Simulation summary

The H_i-Mg_Al associate in rhombohedral lanthanum aluminum oxide (space group R-3c) (global-minimum configuration found for each charge state) was studied in DFT-HSE06 (remark: rough, as the host's stress is far from linear; not checked against measurements), where its relaxation volume in charge state -2 with the Fermi level at the valence band maximum equals 15.4 Å3, its relaxation volume (charge state -2, electron reservoir at the CBM) equals 18.3 Å3, its biaxial strain coefficient of the formation energy ((001) plane, tensile strain positive) in charge state -2, Fermi energy at the valence-band maximum equals -265 meV/%, its strain derivative of the defect formation energy for uniaxial stress along [100] (tensile strain positive), charge state -2, EF at the VBM, minimum over defect orientations equals -248 meV/% and its max. dE_f/dε over orientations (uniaxial stress ∥ [100], tensile ε > 0, q = -2, EF = E_VBM) equals 48 meV/%.

Within r2SCAN+rVV10, a Cl atom (bonded to B) of intact adsorbed BCl3 on hydroxylated (0001) surface of wurtzite ZnO with 5.6 bridging OH groups per nm² (adsorbate coverage of 0.92 per nm²) (remark: the slab has an unscreened polarization field; at best metastable, as a reacted form is lower; a bond of the surface opens) is found to have a d_Cl-B of 1.82 Å and a z − z(top heavy atom of the adsorbate-free surface) of 3.2 Å.

the decomposition of surface-bound C2H6 to 2 surface-bound CH3 fragments on aluminum/ruthenium-terminated RuAl(110) was studied in harmonic transition-state theory on optB88-vdW//rev-vdW-DF2 (remark: the same calculation in rev-vdW-DF2 missed its lab check on barriers; only an estimate, as no saddle converged), where its log₁₀ of the forward rate constant kf (s⁻¹) at 200 °C equals -11.5, its log₁₀ of the forward rate constant kf (s⁻¹) at 300 °C equals -7.4, its log₁₀ of the forward rate constant kf (s⁻¹) at 400 °C equals -4.5, its log₁₀(k_−1/s⁻¹), reverse step, per site with θ = 1 for each reacting adsorbate, T = 300 °C equals -4.5 and its log10 of the probability of reaction per surface impingement from the gas at 300 °C equals -18.8.

Within PBEsol + Landauer transport, Ti on the Ni site at the (101) twin boundary in MnP-type NiSi (solute coverage of 0.99 nm⁻²) (remark: the same calculation in r2SCAN missed its lab check on pure metals' clean boundaries; a lower structure may exist; may not be converged) is found to have a change in specific resistance relative to the clean grain boundary of 0.030 fΩ m², an area-normalized resistance of 1.63 fΩ m², a mean probability of electron backscattering at the interface of 50.8 % and an area-normalized Landauer conductance of 0.3110 ×10¹⁵ S/m².

Within DFT-r2SCAN, BP (F-43m) with Be on 1.56% of the B sites (6.7×10²⁰ cm⁻³) (periodic array of neutral dopants, at the undoped r2SCAN lattice, no spin-orbit coupling) (remark: the same calculation in HSE06 missed its lab check) is found to have a calculated doping-induced band gap change between the host-like band edges of -0.062 eV.

Within optB88-vdW on rev-vdW-DF2 geometries, an ordered monolayer of the carboxylic acid C11H5F17O2 (R-COOH → RCOO* + H*, R = 1H,1H,2H,2H-perfluorodecyl, H* on a surface anion) on clean monoclinic ZrO2(001) (remark: this kind of calculation missed its lab check; at one density or more, includes a rearrangement of the surface) is found to have a most favourable monolayer density in terms of energy per molecule (of 1.86, 2.48 and 3.73) of 1.86 molecules/nm².

Within DD-r2SCAN, Os on Sn's site in rutile SnO2 (space group P42/mnm) (in its lowest form at each charge) (remark: not checked against measurements) is found to have a lowest principal elastic dipole moment at charge +2 and EF = Ev (positive sign: defect expands the lattice) of -9.4 eV, an intermediate principal component of the defect elastic dipole in charge state +2, Fermi energy at the valence-band maximum, positive for a defect that expands the host of -7.0 eV and a highest principal component of the elastic dipole tensor, P_max (charge state +2, Fermi level at the valence band maximum, positive for expansion of the host) of -2.4 eV.

An O atom (of a hydroxyl; neighbours Zn at 2.06 Å (which has 4 O), In at 2.20 Å (6 O), In at 2.32 Å (6 O); H at 0.983 Å; 0.98 Å from the defect) at interstitial H (charge +1; as a hydroxyl; nearest metals Zn at 2.4 Å, Ga at 2.4 Å, In at 2.6 Å, In at 2.6 Å and In at 2.7 Å) in non-crystalline In–Ga–Zn oxide with [In]:[Ga]:[Zn] = 1:2:1 was studied in HSE06 on r2SCAN geometries (remark: such values missed their lab check; a learned potential made the glass), where its ¹⁷O QCC (C_Q) equals -4.91 MHz and its EFG tensor asymmetry equals 0.52.

Within transition-state theory with Eckart tunneling on ωB97M-V//ωB97X-D3(BJ), the gas-phase reaction HfCl4 + Si(OH)3(Si(OH)3) → Hf(Si(OH)3)Cl3 + SiCl(OH)3 (second reactant: a molecular model of an oxygen vacancy, which is an Si-Si bond; surface modeled: silica) (remark: not checked against measurements; the pair has a much lower bound form, so the molecule may stay on the site instead; another of the model's groups binds in the highest saddle, which may lie too low; a lower saddle may exist; the pair may be trapped as a complex) is found to have a log10 rate constant (cm3 molecule-1 s-1, 100 °C, high-P limit) of -23.0, a log10 rate constant (cm3 molecule-1 s-1, 200 °C, high-P limit) of -21.5, a log10 rate constant (cm3 molecule-1 s-1, 300 °C, high-P limit) of -20.6 and a log10 rate constant (cm3 molecule-1 s-1, 400 °C, high-P limit) of -19.9.

diffusion of the pair of substitutional Co and a vacancy on Si sites in bulk C11b MoSi2 was studied in DFT-r2SCAN (remark: not checked against measurements), where its Em equals 0.68 eV.

Within RPBE, F diffusion along the Σ7 (21-30)[0001] symmetric tilt grain boundary in hcp Ru (remark: the same calculation in r2SCAN missed its lab check) is found to have an energy of substitutional F relative to the lowest-energy F configuration there of 0.00 eV, a relative energy of the substitutional F–vacancy pair on Ru sites, referenced to the most stable F state there of 0.52 eV and a ΔE(F_i) relative to the most stable F state there of 0.13 eV.

H2O2 on Cl/Ir(111) at an Cl precoverage of 7.8 atoms/nm² (cell cross-section 1.03 nm^2) was studied in rev-vdW-DF2 (remark: the layer rearranges into a higher form than its reference, and a lower one may exist; the search may have missed a lower arrangement of the layer), where its net QTAIM charge on the adsorbate equals 0.05 e, its ΔΦ_ads equals -0.18 eV and its upper end of the adsorbate's harmonic vibrational spectrum equals 3164 1/cm.

The Cl_i-S_Si associate in silicon (global-minimum configuration found for each charge state) was studied in DFT-HSE06, where its P_min (q = 0), lowest principal value of the elastic dipole tensor Pij (P > 0 for expansion) equals 4.3 eV, its intermediate principal elastic dipole component, charge 0 (sign convention: positive = expansive) equals 8.4 eV and its highest principal component of the elastic dipole tensor, P_max (charge state 0, positive for expansion of the host) equals 24.8 eV.

Within HSE06 at r2SCAN's lattice, the O_i-Cl_C associate in 4H-silicon carbide (4H, q = 0, Cs symmetry) is found to have an interatomic distance d_O–Si from the defect O, averaged over 2 adjacent Si atoms of 1.688 Å.

gaseous BH(NH3) (name: amminehydridoboron) was studied in binary-encounter-Bethe (BEB) theory on G0W0 levels//ωB97X-D3(BJ) (remark: this method missed its lab check; a ground state's spin is unsure), where its peak electron-impact total ionization cross section (TICS) equals 7.09 Å².

Within DFT-PBEsol, rock-salt AlN co-doped with 6.25 at.% Mg and 2.08 at.% Mo (cation basis) (stress-free, Al44Mg3MoN48 SQS supercell, one configuration) (remark: not checked against measurements) is found to have a cell length a of 4.070 Å.

An O atom (neighbours Zn at 1.94 Å (which has 4 O), In at 2.05 Å (5 O), In at 2.20 Å (6 O), In at 2.27 Å (6 O)) in amorphous In-Zn mixed oxide with a molar In-to-Zn ratio of 5:1 (defect-free, melt-quenched sample 7) was studied in LAK ΔSCF on r2SCAN geometries (remark: not checked against measurements; a learned potential made the glass), where its core-electron binding energy shift ΔCEBE of O 1s from the O mean in the defect-free film equals -0.03 eV.

Within PBEsol on HSE06 geometries, the V_Ga-S_As associate in gallium(III) arsenide (charge -1, spin 1/2, about Cs symmetry, nucleus: Ga with 4 As at 2.43 to 2.48 Å, 2.43 Å from the atom with the most spin, mean of 2 alike) (remark: rough, as it's sensitive to the k-mesh; the isotropic part lacks core polarization) is found to have a ⁶⁹Ga isotropic hyperfine coupling of -9.63 MHz and an anisotropic part (A∥ − a_iso)/2 of the ⁶⁹Ga hyperfine interaction of 1.82 MHz.

Within PBE0-D3(BJ)//ωB97X-D3(BJ), the gas-phase dissociative electron attachment e⁻ + SbMe2(tBu) → SbMe2 + tBu⁻ (remark: not checked against measurements) is found to have a 0 K thermochemical limit for the reaction of 2.27 eV.

A surface Al atom (bonded to 9 Al, and to Hf of the adsorbate; 0.1 Å above the adsorbate-free surface's top heavy atom; one of 2 alike) beside intact adsorbed Hf(NEtMe)4 on bare (111)-oriented aluminum surface (adsorbate coverage of 0.69 per nm²) was studied in RPBE ΔSCF on r2SCAN+rVV10 geometries (remark: its lab check passed, but had no case like this), where its Al 2p3/2 core-level binding energy (CLBE, Fermi-level reference, aligned to one measured peak) equals 72.52 eV and its aluminum 2p3/2 core-electron binding energy shift (ΔCEBE) from the same level in the substrate equals -0.13 eV.

O_i in amorphous In2O3 (averaged over sites) was studied in HISS + transition-state theory with r2SCAN prefactors (remark: a learned potential made the glass; not checked against measurements; it may sooner change its charge at most sites; a lower hop is often missed; leaves out hops that are too fast for the theory, which lowers the mean), where its log₁₀(k/s⁻¹) for the lowest-barrier hop of the excess oxide ion, q = -2, 100 °C equals -0.4, its log₁₀(k/s⁻¹) for the lowest-barrier hop of the excess oxide ion, q = -2, 250 °C equals 3.5 and its log₁₀(k/s⁻¹) for the lowest-barrier hop of the excess oxide ion, q = -2, 400 °C equals 5.6.

Within r2SCAN+rVV10, a coherent periodic TiO2/GeO2 multilayer in the anatase structure with (001)-oriented layers (alternating 1 and 1 cation layers, stress-free, space group I-4m2, axes of the ideal anatase cell with a ≤ b) (remark: this method missed its lab check) is found to have a relative contribution of the soft mode to the lattice dielectric constant along a of 0.52 and a relative contribution of the soft mode to the lattice dielectric constant along b of 0.52.

a Ga dangling bond (backed by three N) near the interface of SiO2 on the polar faces of Al0.25Ga0.75N (0.6 Å into the Al0.25Ga0.75N from interface 1, the metal face, (0001), of Al0.25Ga0.75N against SiO2, total charge 0, reaction: among the atoms of Ga• + HCl, a step that breaks Ga-Cl, Ga-H, Ga-O and Cl-H and forms Al-Cl and O-H) was studied in DFT-HSE06 (remark: one path at one site in one model; not checked against measurements), where its energy change from the isolated neutral dangling bond and gaseous HCl to the initial state equals -0.08 eV and its final-state energy, EFS, with the bare neutral dangling bond and HCl in the gas phase as the energy zero equals -1.08 eV.

the gas-phase TaH(CH3)3Cl···AlH3 adduct formed prior to ligand exchange to TaH2(CH3)3 and AlH2Cl (calculated as a singlet) was studied in PW6B95-D3(BJ)//ωB97X-D3(BJ) (remark: not checked against measurements), where its relative enthalpy ΔH at 298 K (isolated reactants taken as zero) equals -137.3 kJ mol⁻¹.